DFT results

Compound; Space group; System; Method; Result
tetragonal ZnZrO2Se; P4/mmm, No. 123; lattice parameters set to CdZrO2Se values; PBEsol; "mean nearest-neighbour distance 2.334 angstrom; mean distance d_avg of the 4 nearest atoms from the Zn site 2.840 angstrom"
titanium nitride; -; +1.5% biaxial (110) strain at constant perpendicular cell length; PBE; "mean nearest-neighbour distance 2.141 angstrom; shortest N nearest-neighbour distance 2.141 angstrom; d_max from N to its first coordination shell 2.156 angstrom"
PtNiSi2; Pmn21; on the lattice of PtPdSi2; PBEsol; "mean nearest-neighbour distance 2.402 angstrom; mean distance d_avg of the 10 nearest atoms from the Ni site 2.654 angstrom"
tetragonal ZnCu3O4; I4mm, No. 107; lattice parameters set to ZnSn3O4 values; PBE+D3(BJ); "mean nearest-neighbour distance 1.931 angstrom; mean distance d_avg of the 4 nearest atoms from the Cu site 1.934 angstrom"
Pt2OTe; -; free-standing 2D crystal; LDA; "mean nearest-neighbour distance 2.342 angstrom; thickness t measured between outermost atomic centres 3.937 angstrom; a 3.468 angstrom; mean distance d_avg of the 3 nearest atoms from the O site 2.098 angstrom"
tetragonal Hf2Fe4SnC; P4/mmm, No. 123; lattice parameters set to Ti2Fe4SnC values; PBEsol; "mean nearest-neighbour distance 2.426 angstrom; average first-shell bond length around the Hf site 2.564 angstrom"
monoclinic HfTaNbN3; P21/m, No. 11; uniaxial [100] strain of -2.4%, laterally clamped; PBEsol; "mean nearest-neighbour distance 2.159 angstrom; shortest Ta nearest-neighbour distance 2.115 angstrom; d_max from Ta to its first coordination shell 2.202 angstrom"
monoclinic Pb6S5Se; C2/m, No. 12; +3% biaxial (100) strain at constant perpendicular cell length; PBEsol; "mean nearest-neighbour distance 2.993 angstrom; shortest S nearest-neighbour distance 2.972 angstrom; d_max from S to its first coordination shell 3.058 angstrom"
trigonal ZrNb2MoN4; P-3m1, No. 164; +2% biaxial (11-20) strain at constant perpendicular cell length; PBEsol; "mean nearest-neighbour distance 2.224 angstrom; shortest Zr nearest-neighbour distance 2.348 angstrom; d_max from Zr to its first coordination shell 2.354 angstrom"
rhombohedral lead metasilicate; R32, No. 155; lattice parameters set to PbGeO3 values; PBE; "mean nearest-neighbour distance 2.032 angstrom; mean distance d_avg of the 6 nearest atoms from the Si site 1.944 angstrom"
cubic lanthanum hexaboride; Pm-3m, No. 221; lattice parameters set to SrB6 values; PBEsol; "mean nearest-neighbour distance 1.870 angstrom; mean distance d_avg of the 24 nearest atoms from the La site 3.068 angstrom"
tetragonal NaMgSb; P4/nmm, No. 129; -3.6% biaxial (001) strain at constant perpendicular cell length; PBE; "mean nearest-neighbour distance 2.967 angstrom; shortest Mg nearest-neighbour distance 2.873 angstrom; d_max from Mg to its first coordination shell 3.549 angstrom"
GaAlP2; P-4m2; +1.5% uniaxial strain along [100], other dimensions held; PBE; "mean nearest-neighbour distance 2.391 angstrom; shortest Ga nearest-neighbour distance 2.396 angstrom; d_max from Ga to its first coordination shell 2.407 angstrom"
monoclinic MgZnSi2N4; Pc, No. 7; uniaxial [010] strain of +2.4%, laterally clamped; PBEsol; "mean nearest-neighbour distance 1.835 angstrom; shortest N nearest-neighbour distance 1.749 angstrom; d_max from N to its first coordination shell 1.788 angstrom"
rhombohedral Zr2Si3C3Sn2; R3m, No. 160; lattice parameters set to Pb2Si3C3Sn2 values; rev-vdW-DF2; "mean nearest-neighbour distance 2.294 angstrom; average first-shell bond length around the Zr site 3.202 angstrom"
orthorhombic Sb4P3As; Amm2, No. 38; lattice parameters set to In4P3As values; PBE; "mean nearest-neighbour distance 2.613 angstrom; mean distance d_avg of the 4 nearest atoms from the Sb site 2.774 angstrom"
tetragonal FePt2Ni; P4/mmm, No. 123; uniaxial [001] strain of +2.4%, laterally clamped; PBE; "mean nearest-neighbour distance 2.700 angstrom; shortest Ni nearest-neighbour distance 2.700 angstrom; d_max from Ni to its first coordination shell 2.720 angstrom"
HfZrBi2ICl; -; free-standing 2D crystal; PBEsol; "mean nearest-neighbour distance 2.754 angstrom; thickness t measured between outermost atomic centres 4.383 angstrom; a 6.757 angstrom; b-axis lattice constant 7.708 angstrom; mean distance d_avg of the 3 nearest atoms from the Bi site 2.994 angstrom"
Mo2SeS3; -; sheet, +2.4% uniaxial strain along a shortest lattice vector, other dimensions held; PBEsol; "mean nearest-neighbour distance 2.408 angstrom; thickness t measured between outermost atomic centres 3.246 angstrom; shortest Mo nearest-neighbour distance 2.381 angstrom; d_max from Mo to its first coordination shell 2.526 angstrom"
tetragonal TaVO5; I4mm, No. 107; lattice parameters set to TaNbO5 values; PBE; "mean nearest-neighbour distance 1.879 angstrom; mean distance d_avg of the 5 nearest atoms from the V site 1.871 angstrom"
monoclinic HfTaNb2C4; C2/m, No. 12; -3% biaxial (001) strain at constant perpendicular cell length; PBEsol; "mean nearest-neighbour distance 2.171 angstrom; shortest Nb nearest-neighbour distance 2.162 angstrom; d_max from Nb to its first coordination shell 2.241 angstrom"
orthorhombic Ni3Zn3Sn2; Pmm2, No. 25; uniaxial [001] strain of +2%, laterally clamped; PBE; "mean nearest-neighbour distance 2.570 angstrom; shortest Ni nearest-neighbour distance 2.488 angstrom; d_max from Ni to its first coordination shell 3.330 angstrom"
cubic Si7C; P-43m, No. 215; [110]–[001] shear strain: +5.4%; PBEsol; "mean nearest-neighbour distance 2.111 angstrom; shortest C nearest-neighbour distance 1.979 angstrom; d_max from C to its first coordination shell 2.025 angstrom"
rhombohedral PbSnSe2; R-3m, No. 166; lattice parameters set to PbSnS2 values; PBEsol; "mean nearest-neighbour distance 2.893 angstrom; mean distance d_avg of the 6 nearest atoms from the Se site 2.912 angstrom"